Simulation summary

r²SCAN predicts that a germanium vacancy close to the interface between SiO₂ and Si₀.₇₅Ge₀.₂₅(110) strained to the Si lattice constant (4.6 Å into the Si₀.₇₅Ge₀.₂₅ from interface 2, site bonded to 4 Si) (remark: one site in one model; one charge is only metastable; a nearby site is lower; a lower state of another sort isn't counted; includes a wider rearrangement of the stack; the carrier is trapped on other atoms nearby; its rebonding leaves an atom further out short of a bond; the same calculation in HSE06 missed its lab check) has a (0/-1) charge transition level above the VBM of Si₀.₇₅Ge₀.₂₅ of 1.60 eV and a (-1/-2) charge transition level above the VBM of Si₀.₇₅Ge₀.₂₅ of -1.32 eV.